Task: estimate the HSE06 result for Sr₂NiPtO₆ (P3̄m1) (keeping the Ba₂NiPtO₆ lattice).
Answer: electron effective mass 1.40 m_e